Ca1 In2 P2 (P63/mmc, hexagonal), temperature: 600, carriers: electrons, doping: 19
functional: r2SCAN
AMSET electron mobility along the second-best axis at 600 K: 59 cm²/Vs
relative contribution of polar optical phonons to electron scattering in the pure crystal at 600 K: 96 %
polar optical phonon scattering rate of electrons in the pure crystal at 600 K: 70.3 per ps
electron mobility at n = 10¹⁹ cm⁻³ and 600 K (AMSET): 55 cm²/Vs
σ (AMSET, ne = 10¹⁹ cm⁻³, T = 600 K): 88 S/cm
maximum n-type power factor along the best axis at 600 K (AMSET): 47.2 μW/(cm K²)

Be1 Cu2 Se4 Sn1 (I-4, tetragonal), temperature: 600, carriers: electrons, doping: 19
functional: r2SCAN
AMSET electron mobility along the second-best axis at 600 K: 260 cm²/Vs
relative contribution of polar optical phonons to electron scattering in the pure crystal at 600 K: 91 %
polar optical phonon scattering rate of electrons in the pure crystal at 600 K: 28.0 per ps
electron mobility at n = 10¹⁹ cm⁻³ and 600 K (AMSET): 144 cm²/Vs
σ (AMSET, ne = 10¹⁹ cm⁻³, T = 600 K): 231 S/cm
maximum n-type power factor along the best axis at 600 K (AMSET): 19.3 μW/(cm K²)

As1 Bi2 S2 (C2/m, monoclinic), temperature: 600, carriers: electrons, doping: 19
functional: r2SCAN
AMSET electron mobility along the second-best axis at 600 K: 18 cm²/Vs
relative contribution of polar optical phonons to electron scattering in the pure crystal at 600 K: 92 %
polar optical phonon scattering rate of electrons in the pure crystal at 600 K: 124.4 per ps
electron mobility at n = 10¹⁹ cm⁻³ and 600 K (AMSET): 33 cm²/Vs
σ (AMSET, ne = 10¹⁹ cm⁻³, T = 600 K): 166 S/cm
maximum n-type power factor along the best axis at 600 K (AMSET): 32.6 μW/(cm K²)

Al2 Si1 Te1 (I-42d, tetragonal), temperature: 600, carriers: electrons, doping: 19
functional: r2SCAN
AMSET electron mobility along the second-best axis at 600 K: 85 cm²/Vs
relative contribution of polar optical phonons to electron scattering in the pure crystal at 600 K: 88 %
polar optical phonon scattering rate of electrons in the pure crystal at 600 K: 46.4 per ps
electron mobility at n = 10¹⁹ cm⁻³ and 600 K (AMSET): 52 cm²/Vs
σ (AMSET, ne = 10¹⁹ cm⁻³, T = 600 K): 83 S/cm
maximum n-type power factor along the best axis at 600 K (AMSET): 34.7 μW/(cm K²)

MgTe (F-43m), temperature: 600, carriers: electrons, doping: 19
functional: r2SCAN
AMSET electron mobility along the second-best axis at 600 K: 55 cm²/Vs
relative contribution of polar optical phonons to electron scattering in the pure crystal at 600 K: 95 %
polar optical phonon scattering rate of electrons in the pure crystal at 600 K: 115.1 per ps
electron mobility at n = 10¹⁹ cm⁻³ and 600 K (AMSET): 41 cm²/Vs
σ (AMSET, ne = 10¹⁹ cm⁻³, T = 600 K): 65 S/cm
maximum n-type power factor along the best axis at 600 K (AMSET): 11.2 μW/(cm K²)

chalcopyrite lithium gallium ditelluride, temperature: 600, carriers: electrons, doping: 19
functional: r2SCAN
AMSET electron mobility along the second-best axis at 600 K: 12 cm²/Vs
relative contribution of polar optical phonons to electron scattering in the pure crystal at 600 K: 88 %
polar optical phonon scattering rate of electrons in the pure crystal at 600 K: 143.1 per ps
electron mobility at n = 10¹⁹ cm⁻³ and 600 K (AMSET): 8 cm²/Vs
σ (AMSET, ne = 10¹⁹ cm⁻³, T = 600 K): 13 S/cm
maximum n-type power factor along the best axis at 600 K (AMSET): 14.7 μW/(cm K²)

Al1 Ba1 F1 O4 Sr2 (I4/mcm, tetragonal), temperature: 600, carriers: electrons, doping: 19
functional: r2SCAN
AMSET electron mobility along the second-best axis at 600 K: 2 cm²/Vs
relative contribution of polar optical phonons to electron scattering in the pure crystal at 600 K: 99 %
polar optical phonon scattering rate of electrons in the pure crystal at 600 K: 579.5 per ps
electron mobility at n = 10¹⁹ cm⁻³ and 600 K (AMSET): 3 cm²/Vs
σ (AMSET, ne = 10¹⁹ cm⁻³, T = 600 K): 4 S/cm
maximum n-type power factor along the best axis at 600 K (AMSET): 4.3 μW/(cm K²)

Cu3VSe4 (P-43m), temperature: 600, carriers: electrons, doping: 19
functional: r2SCAN
AMSET electron mobility along the second-best axis at 600 K: 10 cm²/Vs
relative contribution of polar optical phonons to electron scattering in the pure crystal at 600 K: 71 %
polar optical phonon scattering rate of electrons in the pure crystal at 600 K: 46.3 per ps
electron mobility at n = 10¹⁹ cm⁻³ and 600 K (AMSET): 6 cm²/Vs
σ (AMSET, ne = 10¹⁹ cm⁻³, T = 600 K): 10 S/cm
maximum n-type power factor along the best axis at 600 K (AMSET): 13.3 μW/(cm K²)